{"compound": "Mg3BN3", "space_group": "P63/mmc", "system": "(20-21) surface", "method": "r2SCAN+rVV10", "remark": "may be polar", "surface energy γ [J m⁻²]": 1.49}